{"compound": "monoclinic ordered MgSnP1.5As0.5", "space_group": "C2", "system": "Mg-site In (In_Mg), 1 in 12", "method": "HSE06 hybrid DFT", "remark": "doubtful", "ΔE_sub [eV]": 1.61}
{"compound": "monoclinic ordered Cs0.5Rb1.5CuP", "space_group": "Pm", "system": "Cs-site Ba (Ba_Cs), 1 in 4", "method": "rev-vdW-DF2", "remark": "doubtful: it includes the strain energy of another functional's geometry", "ΔE_sub [eV]": 0.04}
{"compound": "Ru2Al3", "space_group": "I4/mmm", "system": "Mo substituting for Al (next to 6 Al and 8 Ru), 1 in 15", "method": "DFT (PBEsol)", "ΔE_sub [eV]": 1.19}
{"compound": "tetragonal ordered HgSn0.5Si0.5As2", "space_group": "I-4", "system": "Hg-site Li (Li_Hg) (site 2 of 2), 1 in 8", "method": "PET-OMAD-S (machine-learned potential)", "ΔE_sub [eV]": -0.96}
{"compound": "orthorhombic MgB4", "space_group": "Pnma", "system": "Mg-site Lu (Lu_Mg), 1 in 8", "method": "optB86b-vdW", "remark": "doubtful: it includes the strain energy of another functional's geometry", "ΔE_sub [eV]": -0.66}
{"compound": "rhombohedral Ni3ZrS3", "space_group": "R-3", "system": "Ni-site Pd (Pd_Ni), 1 in 12", "method": "DFT (PBEsol)", "remark": "doubtful: the cells may be in different spin or electronic states, so their differences needn't come from the stated change", "ΔE_sub [eV]": 0.54}
{"compound": "tetragonal La4GeAs2", "space_group": "I-42d", "system": "Ge-site Cu (Cu_Ge), 1 in 4", "method": "r2SCAN meta-GGA", "ΔE_sub [eV]": 2.32}
{"compound": "monoclinic Co4Si5", "space_group": "P2_1/m", "system": "Co-site Mn (Mn_Co) (site 2 of 4), 1 in 16", "method": "SevenNet-l3i5 (machine-learned potential)", "ΔE_sub [eV]": 0.37}
{"compound": "rhombohedral TlCsBr2", "space_group": "R-3m", "system": "Br-site Te (Te_Br), 1 in 14", "method": "SevenNet-l3i5 (machine-learned potential)", "ΔE_sub [eV]": 2.08}
{"compound": "rhombohedral ZrScP2", "space_group": "R-3m", "system": "Zr-site Ti (Ti_Zr), 1 in 7", "method": "PET-OMat-S (machine-learned potential)", "ΔE_sub [eV]": 0.72}
{"compound": "trigonal Ni2LaMgP2", "space_group": "P-3m1", "system": "Mg-site Al (Al_Mg), 1 in 4", "method": "r2SCAN+SOC", "ΔE_sub [eV]": 0.04}
{"compound": "monoclinic SnHfS4", "space_group": "C2/m", "system": "S-site Cl (Cl_S) (next to 2 Hf and 1 Sn), 1 in 24", "method": "HSE06+D3(BJ)", "ΔE_sub [eV]": -0.84}
{"compound": "hexagonal diamond Si", "space_group": "P63/mmc", "system": "Au substituting for Si, 1 in 48", "method": "DFT-LDA", "remark": "doubtful: it includes the strain energy of another functional's geometry", "ΔE_sub [eV]": 1.25}
{"compound": "monoclinic Al4La3Ge2", "space_group": "C2/m", "system": "Ge-site Sn (Sn_Ge), 1 in 6", "method": "r2SCAN+SOC", "ΔE_sub [eV]": 0.34}
{"compound": "monoclinic CuIrBa", "space_group": "C2/m", "system": "Ba-site La (La_Ba), 1 in 12", "method": "r2SCAN meta-GGA", "ΔE_sub [eV]": -0.73}
{"compound": "monoclinic Zn5CdO6", "space_group": "Pm", "system": "Zn-site Y (Y_Zn) (site 4 of 5), 1 in 10", "method": "DFT-LDA", "remark": "doubtful: it includes the strain energy of another functional's geometry", "ΔE_sub [eV]": -3.79}
{"compound": "rhombohedral Al8Mn5", "space_group": "R3m", "system": "Al-site Co (Co_Al) (next to 8 Al and 4 Mn), 1 in 16", "method": "DFT (PBEsol)", "remark": "doubtful", "ΔE_sub [eV]": -0.35}
{"compound": "monoclinic V2WNbO8", "space_group": "Cm", "system": "O-site N (N_O) (site 4 of 8), 1 in 24", "method": "r2SCAN+rVV10", "remark": "doubtful: it includes the strain energy of another functional's geometry", "ΔE_sub [eV]": 2.81}
{"compound": "orthorhombic AuPd4La2Sb3", "space_group": "C222", "system": "Pd-site Cu (Cu_Pd) (site 2 of 3), 1 in 12", "method": "HSE06 hybrid DFT", "remark": "doubtful: it includes the strain energy of another functional's geometry", "ΔE_sub [eV]": 0.96}
{"compound": "Zn2In2S5", "space_group": "R3m", "system": "Cd substituting for Zn (site 1 of 2), 1 in 8", "method": "optB88-vdW", "remark": "doubtful: it includes the strain energy of another functional's geometry", "ΔE_sub [eV]": 0.46}
{"compound": "rhombohedral IrLa2Ca", "space_group": "R3m", "system": "La-site Sr (Sr_La) (site 1 of 2), 1 in 14", "method": "r2SCAN meta-GGA", "ΔE_sub [eV]": 0.60}
{"compound": "rhombohedral BiPd2Sr", "space_group": "R-3m", "system": "Bi-site P (P_Bi), 1 in 8", "method": "HSE06 hybrid DFT", "ΔE_sub [eV]": 0.21}
{"compound": "chalcopyrite CuBSe2", "space_group": "I-42d", "system": "Cu-site Sn (Sn_Cu), 1 in 8", "method": "r2SCAN+rVV10", "ΔE_sub [eV]": 3.60}
{"compound": "Sc3GaO6", "space_group": "R-3", "system": "Ge substituting for Ga (site 1 of 2), 1 in 4", "method": "HSE06 hybrid DFT", "remark": "doubtful: it includes the strain energy of another functional's geometry", "ΔE_sub [eV]": 3.35}